Calculations on the (101) surface of Rh5Pt2 (space group I4/mmm) (8.0 Å film) with SOGGA (remark: doubtful: it includes the strain energy of another functional's geometry) yield a surface formation energy of 2.85 J/m^2.
Calculations on the (112̄0) surface of rhombohedral Cu₃Al₄ (space group R3̄m) (7.0 Å thick) with LDA (remark: doubtful: it includes the strain energy of another functional's geometry) yield a surface formation energy of 1.32 J/m^2.
With SevenNet-0 (machine-learned potential), we obtain for the (110) surface of tetragonal TiNbCN (space group I4₁md) (6.1 Å thick) a surface formation energy of 2.46 J/m^2.
With rVV10+SOC, we obtain for the (110) surface of TiAuAl (space group I4mm) (4.1 Å film) (remark: doubtful: it includes the strain energy of another functional's geometry) a surface formation energy of 1.53 J/m^2.